Simulation summary

formula	space group	system	method	remark	p-orbital spin population in the atom's PAW sphere [electrons]
monoclinic HfO2	P21/c	S on O's site next to Si on Hf's site, charge -1, spin 1/2, on the O site with 4 Hf at a mean 2.20 Å, about C1 symmetry, nucleus: O with 4 Hf at 2.13 to 2.34 Å, 5.01 Å from the atom with the most spin	HSE06	this charge is never the stable one	0.006
wurtzite GaN	P63mc	interstitial Rh atom (Rh_i), charge +1, spin 1, about C3v symmetry, nucleus: N with 4 Ga at 1.92 to 2.13 Å and 1 Rh at 2.22 Å, 2.22 Å from the atom with the most spin, mean of 3 alike	HSE06	-	0.035
beta-Ga2O3	C2/m	vacancy-Li pair (V_O–Li_Ga), charge +2, spin 1, on the Ga site with 4 O at a mean 1.84 Å and the O site with 3 Ga at a mean 1.91 Å, about Cs symmetry, nucleus: O with 1 Li at 1.84 Å and 2 Ga at 1.89 to 2.02 Å, with the most spin, mean of 2 alike	HSE06	-	0.652
wurtzite AlN	-	Cr on the Al site (Cr_Al), charge -2, spin 5/2, about C3v symmetry, nucleus: N with 4 Al at 1.88 to 1.90 Å, 3.22 Å from the atom with the most spin	HSE06	-	0.008